First-principles data

With the learned potential PET-OMATPES, at its own relaxed structure and not DFT's, we obtain for Li₂V₈O₅N₅ (P3m1, no. 156) a volume from machine-learning force field relaxation without DFT refinement of 8.40 Å3/atom, a MLIP formation energy of the MLIP-relaxed structure of -1.872 eV atom⁻¹ and a ML-potential energy above competing phases at the potential's own optimised structure of 44 meV per atom.